Computed values

r²SCAN+rVV10 gives Rb2TaBr6 (Fm-3m, cubic) a magnetic moment at the Ta site of 0.62 μB.
r2SCAN gives LaPtCu2 (R3m, rhombohedral) an abs. cross section per particle volume (small sphere in water, 400–700 nm) of 17 μm²/μm³ and an abs. cross section per particle volume (small sphere in water, 700–1350 nm) of 6.0 μm²/μm³.
r2SCAN gives Zr2NiPt (P21/m, monoclinic) a Vzz at the Ni nucleus of -3.99 ×10²¹ V/m², an EFG asymmetry (Ni) of 0.96, an unsigned quadrupole coupling constant (QCC) of Ni of 15.6 MHz and a highest NQR transition frequency for Ni of 8.91 MHz.
r2SCAN gives La6ScAg5 (Cmmm, orthorhombic) an Im ε_inter at ħω = 3 eV of 8.5 and an Im ε_inter at ħω = 5 eV of 5.3.
r2SCAN predicts that Ag3Ga3Sn (P63/mmc, hexagonal) has a worst-axis ρ0λ of 14.8 ×10⁻¹⁶ Ω m².
r2SCAN gives ZrSiAs2 (Pm, monoclinic) a modulus of rigidity of 77.6 GPa, a tensile modulus of 188 GPa, a Poisson's ratio of 0.21, a volumetric mass density of 5.98 g/cc, a hydrostatic bulk modulus of 107 GPa and a universal anisotropic index of 0.25.
r2SCAN gives SrB5O7F3 (Cmc21, orthorhombic) a C44 of 13.7 GPa, a C55 of 96.9 GPa and a C66 of 13.0 GPa.
r2SCAN predicts that V4O5(AsO4)2 (P1, triclinic) has a volume per atom of 11.0 Å3/atom.